Computed values

Task: estimate the TASK result for a substitutional Zr impurity at the Hf site (Zr_Hf) in Ti2HfCN2 [P-3m1] (12.5% Zr substitution).
Answer: DOS within ~0.4 eV of EF 0.314 states/eV per atom